Computed values

## cesium rhenium bromide (CsReBr$_6$) (space group No. 15)
r2SCAN+rVV10 results
mean Bader charge (Cs): 0.85 e
mean Bader charge (Re): 1.57 e
mean Bader charge (Br): -0.40 e

## cesium zirconium selenide (Cs$_4$Zr$_3$Se$_{14}$) (space group No. 15)
r2SCAN+rVV10 results
mean Bader charge (Cs): 0.81 e
mean Bader charge (Zr): 1.96 e
mean Bader charge (Se): -0.65 e

## barium palladium phosphide (Ba$_4$PdP) (space group No. 12)
r2SCAN+rVV10 results
mean Bader charge (Ba): 0.87 e
mean Bader charge (Pd): -1.59 e
mean Bader charge (P): -1.90 e

## vanadium nickel germanide (VNi$_4$Ge) (space group No. 12)
r²SCAN results
mean Bader charge (V): 1.11 e
mean Bader charge (Ni): -0.27 e
mean Bader charge (Ge): -0.02 e